First-principles data

Nb4N5 (001)/Nb2Se (001) interface | r2SCAN+rVV10 | interfacial work of separation 1.33 J/m^2 | shortest distance across the interface 2.09 Å | junction contact potential -0.511 eV
potassium magnesium fluoride (100)/gallium arsenide (100) interface | r2SCAN+rVV10 | interfacial work of separation 0.645 J/m^2 | shortest distance across the interface 2.04 Å | interface dipole (ID) -0.663 eV